Simulation summary

tetragonal calcium vanadium oxide (CaV4O9) (space group No. 85), transition: Néel
functional: HSE06 fit to orders
T_N^MF (HSE06, energy mapping): 33 K
paramagnetic Curie temperature θp by energy-mapping analysis with HSE06: -34 K
magnon bandwidth from HSE06 energy mapping: 21 meV
magnon velocity from HSE06 energy mapping: 3.5 km/s

YMoO3 (space group Pnma), transition: Néel
functional: HSE06 fit to orders
T_N^MF (HSE06, energy mapping): 397 K
paramagnetic Curie temperature θp by energy-mapping analysis with HSE06: -430 K
magnon bandwidth from HSE06 energy mapping: 69 meV
magnon velocity from HSE06 energy mapping: 27.2 km/s

monoclinic sodium manganese oxide (Na2MnO3) (space group No. 12), transition: Néel
functional: HSE06 fit to orders
T_N^MF (HSE06, energy mapping): 71 K
paramagnetic Curie temperature θp by energy-mapping analysis with HSE06: -52 K